DFT (LDA) gives ordered PbS₀.₅Se₀.₅ in P4/mmm (remark: doubtful: it includes the strain energy of another functional's geometry) an E_form of -0.54 eV/atom.

DFT-PBE gives the Pd_Ir defect (next to 8 Ir and 4 Li) in Ir3 Li1 in Imm2 (with 6.67% palladium) a DOS near E_F (about ±0.4 eV) of 0.653 states/eV per atom.

DFT-PBE predicts that the (110) surface of MnCoPd2 in Pmmm (4.4 Å film) has a surface energy of 1.44 J/m^2.

PET-MAD-S 1.6 (machine-learned potential) gives C1 N3 Nb6 Si2 in Amm2 a Debye temperature from elastic constants of 510.4 K.

DFT-PBE predicts that Se3 Te5 in Pm3̄m (remark: doubtful: it includes the strain energy of another functional's geometry) has a mixing energy relative to Te and Se in the Pm3̄m structure of -3.336 meV per atom.

DFT-PBE predicts that the (001) surface of rock-salt HfN in Fm-3m (11.4 Å film) has a work function φ of 2.28 eV. Experimentally, HfN (Fm-3m) has a work function of 3.7 eV.

DFT (LDA) predicts that As2 Bi2 Cs3 Pd2 Rb1 in Amm2 has an E_form of -0.51 eV/atom.

DFT-PBEsol gives a neutral Te vacancy (site 1 of 3) in Mo2STe3 in P3m1 (24-atom cell, from the pure elements) (remark: doubtful: it includes the strain energy of another functional's geometry) an E_form of 2.85 eV.

hybrid DFT (HSE06) predicts that tungstenite (WS₂) in P6₃/mmc (+2.4% biaxial strain in the (0001) plane) has a computed largest energy gap near the Fermi level of 1.302 eV and a computed highest occupied to lowest unoccupied eigenvalue gap of 1.302 eV. Experimentally, unstrained WS2 (P63/mmc) has a band gap of 1.4 eV (bulk, indirect).

r2SCAN+D4 predicts that ε-Lu₂S₃ (0001) (12.0 Å thick film) (remark: doubtful: it includes the strain energy of another functional's geometry) has a surface energy of 0.45 J/m^2.

PET-OMat-S+D3(BJ) (machine-learned potential) predicts that the In_Cd defect in Cd1 Cl2 in P4̄m2 (substituted fraction x = 1/8) (remark: doubtful: it relaxed to a cell whose proportions differ from the given one's by over 8%) has a substitutional energy of 0.87 eV.

DFT (r2SCAN) predicts that Al2 Co1 Ir1 (110) in Fm3̄m (4.1 Å thick film) has a work function φ of 4.89 eV.

DFT-PBEsol predicts that As2 Ca1 V2 (112̄0) in P3̄m1 (7.9 Å thick film) has a DOS near E_F (about ±0.2 eV) of 0.753 states/eV per atom.

DFT-PBEsol predicts that Mo1 Ta1 (010) in Cmmm (9.2 Å thick film) has a surface energy of 2.78 J/m^2.

DFT (LDA) predicts that the Pb_Al defect in Al1 Co4 Ti1 in F4̄3m (substituted fraction x = 1/4) (remark: doubtful: it includes the strain energy of another functional's geometry) has a substitutional energy of 2.06 eV.

PBE+D3 predicts that Ag substituting for Ge in MgGePb2N4 in I-4 (1 in 4) has a substitutional energy of 3.21 eV.

HSE06@PBE predicts that the As_P defect (site 2 of 2) in B1 Cs1 O8 P2 Zn1 in P1̄ (substituted fraction x = 1/4) has a computed largest energy gap near the Fermi level of 6.604 eV and a computed highest occupied to lowest unoccupied eigenvalue gap of 6.604 eV.

PBE+D3(BJ) gives β-tin-type InSb in I4̄m2 a DOS near E_F (about ±0.2 eV) of 0.405 states/eV per atom and a ⟨v_F⟩ of 12.10 10⁵ m/s.

DFT (LDA) predicts that a 2D sheet of ordered In₀.₅Ga₀.₅Se in Cm (2 monolayers) has an ionization potential (IP) of 5.65 eV.

rVV10 predicts that C40 TaGe₂ (remark: doubtful: it includes the strain energy of another functional's geometry) has an E_form of -0.05 eV/atom.

MACE-MPA-0 (machine-learned potential) gives ordered Ta₀.₂₅Nb₀.₇₅O₂ (010) in Cmmm (7.0 Å thick film) a surface energy of 0.82 J/m^2.

hybrid DFT (HSE06) predicts that Cd2 Mg1 Te3 in P3m1 has a computed E_g of 1.81 eV.

DFT (LDA) predicts that SnGeF4 in P21 (remark: doubtful: it relaxed to a cell whose proportions differ from the given one's by over 8%) has an E_form of -2.40 eV/atom.

PET-OMAD-S (machine-learned potential) gives Ga1 N3 Sc2 in P3̄m1 a volume per atom of 10.6 Å3/atom.

DFT-PBEsol predicts that the neutral v_In defect in Cu2 Ga1 In1 O4 in P3̄m1 (simulation box of 32 atoms) has an average outward breathing displacement of the defect's nearest neighbours of 0.121 Å and a maximum host-atom displacement Δr_max of 0.229 Å.

WC gives a 2D sheet of Pd1 S6 W1 Zr1 in Cm (1 monolayer) a DOS near E_F (about ±0.2 eV) of 0.226 states/eV per atom.

MACE-MPA-0 (machine-learned potential) gives a neutral Cu vacancy in NiCuSi in F-43m (24-atom cell, from the pure elements) an E_form of -0.63 eV.

DFT-PBE predicts that C1 Hf2 N1 Ti2 (010) in Cmmm (3.8 Å thick film) has an avg. NN distance r_NN of 2.138 Å, a slab thickness between the outermost nuclei of 2.971 Å and a shortest interatomic contact of 2.094 Å.

DFT-PBEsol predicts that ordered GaP₀.₅Sb₀.₅ (112̄0) in P3m1 (8.1 Å thick film) has a surface energy of 0.45 J/m^2.

DFT-PBEsol gives the (010) surface of monoclinic ZrO2 in P21/c (10.4 Å film) an ionization potential (IP) of 3.61 eV.

revPBE predicts that the (100) surface of CaPd2As2 in I4/mmm (4.4 Å film) has a work function φ of 3.85 eV.

DFT-PBE predicts that the (11-20) surface of PbSnTe3 in R3m (8.7 Å film) has an ionization potential (IP) of 4.29 eV.